The initial uptake of (cyclopentadienyl)trimethoxohafnium with no inhibitor on bare copper(111) versus amorphous Ta2O5, OH coverage 4.7 nm⁻² (precursor at 10 Pa) was studied in transition-state theory on rev-vdW-DF2//r2SCAN+rVV10 (no better than guessing on published processes) (remark: this method missed its lab check on sticking probabilities; first steps on ideal surfaces, not a film's selectivity; one patch of a glass that a learned potential made; the slab has a lower form; this approach missed its lab check on selectivity), where its log10[uptake rate on Cu(111) / uptake rate on Ta2O5] at 150 °C equals -7.6 and its log10[uptake rate on Cu(111) / uptake rate on Ta2O5] at 250 °C equals -7.7.